Crystal & Case & Functional & Remark & Initial-state Ga 1s core-level shift (CLS) from the mean Ga binding energy in the defect-free film [eV] & Initial-state Ga 1s core-level binding energy shift relative to the same atom in the defect-free structure [eV] \\
\hline
amorphous InGaZnO4 (cooled at 270 K/ps) & Ga atom (bonded to 4 O; 3.14 Å from the defect) at an O vacancy holding one H (charge +1; as H on metal; the missing O was bonded to 1 In, 1 Ga and 2 Zn; nearest metals Zn at 1.6 Å, In at 2.2 Å, Zn at 2.6 Å, Ga at 3.1 Å and In at 3.4 Å) & r²SCAN & not checked against measurements; a learned potential made the glass; includes a lasting rearrangement of the glass; without the cell's charged background, about 0.2 eV higher per unit of positive charge; with the core hole its sign may differ & 0.26 & 0.09 \\